Calculated properties

Q: What does r2SCAN give for a (10-10)-oriented hexagonal Ca1 N3 Ta2 surface [P6<sub>3</sub>/mcm, hexagonal]?
A: The WF is 2.88 eV.

Task: estimate the r2SCAN result for takedaite (calcium orthoborate).
Answer: BTE-calculated LTC along the a axis at 300 K using r2SCAN 2.12 W/m-K, b-axis lattice thermal conductivity at 300 K from the Boltzmann transport equation with r2SCAN 2.12 W/m-K, κ<sub>L</sub>,c(300 K) from DFT (r2SCAN) + phonon BTE 1.98 W/m-K, phonon mean free path at 50% cumulative lattice thermal conductivity at 300 K (BTE, r2SCAN) 1.7 nm, direction-averaged phonon thermal conductivity of the isotopically pure crystal at 300 K from the Boltzmann transport equation with r2SCAN 2.22 W/m-K and four-phonon contribution to the total scattering rate of heat-carrying phonons at 300 K (BTE, r2SCAN) 21.0 %

Task: estimate the rev-vdW-DF2 result for orthorhombic C1 Sb1 Y3 [Cmcm, orthorhombic].
Answer: calculated density 5.72 g cm⁻³

Task: estimate the HSE06 result for ThTi2O6 [C2/c].
Answer: calculated energy band gap 4.97 eV

Q: What does Boltzmann equation in r2SCAN give for Cu2SnSe2S [Cc] (temperature: 300)?
A: The r2SCAN average phonon linewidth-to-frequency ratio at 300 K is 3.7 % and the relative coherence contribution to the lattice thermal conductivity at 300 K (r2SCAN) is 2.44 %.

Q: What does r2SCAN, for the best-conducting or the mean polarisation give for 1T-platinum diselenide (wavelength: 633, thickness: 10)?
A: The photon energy for an interband contribution of 1 to the imaginary permittivity (light polarized along the best-conducting direction or polarization-averaged) is 0.45 eV.

Task: estimate the r2SCAN result for a (010)-oriented triclinic La7 Nb3 O30 W4 surface [P-1, triclinic].
Answer: specific surface energy 0.57 J m-2

Task: estimate the vdW-DF-cx result for GeAs4Te7 [P-3m1].
Answer: E<sub>form</sub> -0.03 eV per atom

Task: estimate the r2SCAN+rVV10 result for a (010)-oriented orthorhombic As1 Te1 Ti1 surface [Immm, orthorhombic].
Answer: specific surface energy 0.73 J m-2

Q: What does r2SCAN give for trigonal O6 Sc1 Ta2 [P321, trigonal]?
A: The E<sub>form</sub> is -3.18 eV per atom.

Task: estimate the r2SCAN+rVV10 result for La7In3N2 [Cmmm].
Answer: calculated density 6.84 g cm⁻³, energy relative to the most stable decomposition products 39 meV/atom, cohesive energy E<sub>c</sub> 4.89 eV per atom and density of states at the Fermi level 0.68 per eV per atom

Task: estimate the r2SCAN result for tetragonal Ca2 F8 K1 La1 [P4/mmm, tetragonal] (temperature: 300).
Answer: lattice thermal conductivity along the most conductive direction at 300 K (BTE, r2SCAN) 3.08 W/m-K, direction-averaged phonon thermal conductivity of the isotopically pure crystal at 300 K from the Boltzmann transport equation with r2SCAN 3.08 W/m-K, four-phonon contribution to the total scattering rate of heat-carrying phonons at 300 K (BTE, r2SCAN) 10.9 %, phonon mean free path at 50% cumulative lattice thermal conductivity at 300 K (BTE, r2SCAN) 13.7 nm, BTE-calculated LTC along the a axis at 300 K using r2SCAN 3.08 W/m-K and b-axis lattice thermal conductivity at 300 K from the Boltzmann transport equation with r2SCAN 3.08 W/m-K

Task: estimate the r2SCAN result for cubic Ba2 O6 Te1 Zn1 [Fm-3m, cubic].
Answer: volume 13.5 A^3/atom

Task: estimate the r2SCAN+rVV10 result for hexagonal Bi4 Hf5 [P6<sub>3</sub>/mcm, hexagonal].
Answer: net magnetization 0.00 μB per atom

Q: What does r2SCAN+rVV10 give for InS [P63/mmc]?
A: The highest directional κ<sub>L</sub> at 300 K (r2SCAN+vdW) is 14.3 W/m-K.

Task: estimate the HSE06 result for monoclinic Ag1 In1 Te3 Zn1 [Cm, monoclinic].
Answer: electron complexity factor (HSE06) 0.9, smallest principal electron effective mass (HSE06) 0.09 m₀, HSE06 conduction-band effective mass in the heavy-mass direction 0.11 m₀, HSE06 minimum direct CB1–CB2 splitting near the CBM 1.54 eV, assured electron complexity factor (HSE06) 0.9 and assured electron density-of-states effective mass (HSE06) 0.09 m₀

Q: What does r2SCAN+U+rVV10 give for the (101) surface of Rb3Mn2Cl7 [I4/mmm]?
A: The specific surface energy is 0.33 J m-2.

Q: What does r2SCAN give for triclinic Cu1 Ge12 P3 Si16 [P1, triclinic]?
A: The G is 62 GPa and the Young's modulus is 149 GPa.

Task: estimate the r2SCAN result for monoclinic C3 Mo2 Sm2 [C2/m, monoclinic].
Answer: bulk modulus B<sub>0</sub> 159 GPa

Task: estimate the Boltzmann equation in r2SCAN, with Ga's mass set to 102.9 result for orthorhombic gallium oxide (Ga<sub>2</sub>O<sub>3</sub>) [Pbcn, orthorhombic] (temperature: 300, grain: 20, mass of: Ga, mass: 102.9).
Answer: orientationally averaged lattice thermal conductivity κ<sub>lat</sub> with boundary scattering in 20 nm grains and the mass of one element changed (r²SCAN-BTE, T = 300 K) 4.06 W/m-K

Task: estimate the r2SCAN result for cubic Cd1 Na1 [Fd-3m, cubic].
Answer: calculated density 4.72 g cm⁻³, energy relative to the most stable decomposition products 8 meV/atom, cohesive energy E<sub>c</sub> 1.18 eV per atom and density of states at the Fermi level 0.41 per eV per atom

Task: estimate the r2SCAN with independent particles and HSE06's gap, at long wavelengths result for double perovskite lanthanum magnesium titanate.
Answer: zero-frequency birefringence at the independent-particle level 0.026 and static refractive index in the independent-particle approximation 2.10

Task: estimate the r2SCAN with independent particles and G0W0's gap result for Mg4Te3Se [Pmn21] (gap: G0W0, wavelength: 589, thickness: 30).
Answer: spread in the absorption edge across light polarizations 0.03 eV, optical absorption coefficient α at 589 nm 0.00 per μm, theoretical maximum solar cell efficiency for a film 30 nm thick 0.0 %, independent-particle electronic dielectric constant 4.52 and Abbe value 19.5

Q: What does PBEsol give for tetragonal Pd3 Zn5 [P4/mmm, tetragonal]?
A: The calculated density is 9.76 g cm⁻³, the energy relative to the most stable decomposition products is 47 meV/atom and the density of states at the Fermi level is 0.31 per eV per atom.

Task: estimate the linear response in r2SCAN result for Zr6PdZn [I4/mmm].
Answer: λ 0.55

Task: estimate the a model fitted to full electron-phonon transport (PBEsol, on bands fitted to HSE06's, with spin-orbit coupling) result for cubic gallium phosphide (carriers: holes).
Answer: optimal orientation-averaged p-type S²σ from a model fitted to full e-ph matrix elements 25 μW/(cm K²)

Q: What does HSE06 give for tetragonal Ag1 Ca2 Ga1 Te4 [I-42m, tetragonal]?
A: The calculated energy band gap is 2.15 eV.

Q: What does r2SCAN give for trigonal Ag1 Ga3 Sc1 Tb1 [P3m1, trigonal]?
A: The bulk modulus B<sub>0</sub> is 85 GPa.

Q: What does r2SCAN give for tetragonal C2 Sc1 W1 [I4<sub>1</sub>/amd, tetragonal]?
A: The volume is 11.0 A^3/atom.

Q: What does DD-RSH-CAM with spin-orbit coupling give for stannite-type Cu<sub>2</sub>CdSiTe<sub>4</sub>?
A: The calculated DD-RSH-CAM minimum direct gap minus fundamental gap is 0.06 eV.

Q: What does r2SCAN give for orthorhombic ordered Cu<sub>2</sub>Te<sub>2.5</sub>Se<sub>0.5</sub> [Pmmn, orthorhombic]?
A: The volume is 24.0 A^3/atom.

Task: estimate the r2SCAN result for rhombohedral P1 S1 Sc2 [R-3m, rhombohedral] (spin-orbit: if heavy).
Answer: lowest principal value of ρ<sub>e</sub>-ph at 300 K from r2SCAN with any correction for spin-orbit interaction 14.05 μΩ·cm, ρ<sub>max</sub>/ρ<sub>min</sub> over directions (r2SCAN, SOC-corrected where applicable) 1.19, r2SCAN Ziman electron-phonon resistivity at 77 K, SOC-corrected where applicable 1.33 μΩ·cm, relative increase in electron-phonon resistivity with temperature at 300 K in r²SCAN (spin-orbit correction included, if any) 0.398 % per K, Drude relaxation time at 300 K (r2SCAN, with any spin-orbit correction) 12.9 fs and unscreened plasma frequency ω<sub>p</sub> from the r²SCAN functional 5.06 eV